CoSb2F12 in P-1, triclinic, free-standing 2D crystal, 2 layers thick by rVV10 → CBM depth below vacuum 7.29 eV
AuBiTe in P213, (001) surface, 3.4 Å film by HSE12s → CBM depth below vacuum 4.37 eV
ordered In0.2Ga0.4Al0.4N in I4mm, tetragonal, (110) slab, film 6.4 angstroms in thickness by hybrid DFT (HSE06) → CBM depth below vacuum 3.49 eV
Ca3Al2O6 in I4/mmm, tetragonal, (101) slab, film 10.8 angstroms in thickness by r2SCAN+D4 → CBM depth below vacuum 1.71 eV
NiTeO4 in Imma, orthorhombic, (110) slab, film 6.4 angstroms in thickness by DFT (PBEsol) (remark: not the ground state) → CBM depth below vacuum 5.56 eV
orthorhombic CaPbO3, (100) slab, film 11.8 angstroms in thickness by DFT (r2SCAN) → CBM depth below vacuum 5.50 eV
MgZn2O3 in Pmn21, orthorhombic, (010) slab, film 9.6 angstroms in thickness by DFT (PBEsol) → CBM depth below vacuum 3.72 eV
AgPbSeF in P4/nmm, tetragonal, (100) slab, film 12.3 angstroms in thickness by hybrid DFT (HSE06) → CBM depth below vacuum 3.13 eV
CdO in Pm-3n, cubic, (110) slab, film 8.8 angstroms in thickness by DFT (r2SCAN) → CBM depth below vacuum 4.73 eV
Ca2SF2 in P-3m1, (11-20) surface, 9.7 Å film by HISS → CBM depth below vacuum 1.20 eV
TlGaSe2 in I4/mcm, tetragonal, (100) slab, film 4.0 angstroms in thickness by MS1 → CBM depth below vacuum 4.73 eV
PbO in Pnma, sheet, 1 layer by BEEF-vdW → CBM depth below vacuum 2.42 eV